## Th3P4-type Th3Sb4, temperature: 300
Boltzmann equation in r2SCAN results
lattice thermal conductivity (κxx + κyy + κzz)/3 at 300 K (r2SCAN, BTE): 2.81 W/m·K
minimum principal component of κph(300 K) from the BTE at the r²SCAN level: 2.81 W/m·K
max-to-min anisotropy ratio of the phonon thermal conductivity at 300 K from r²SCAN BTE calculations: 1.00
r2SCAN Boltzmann-equation mean phonon linewidth relative to frequency at 300 K: 0.67 %
off-diagonal fraction κOD/κL at 300 K (BTE, r2SCAN): 6.82 %
expt.: thermal conductivity = 7.48 W/(m K)

## TiPd2O6 [C2/m, No. 12], temperature: 300
Boltzmann equation in r2SCAN results
lattice thermal conductivity (κxx + κyy + κzz)/3 at 300 K (r2SCAN, BTE): 4.17 W/m·K
r2SCAN average phonon linewidth-to-frequency ratio at 300 K: 7.6 %
off-diagonal fraction κOD/κL at 300 K (BTE, r2SCAN): 21.91 %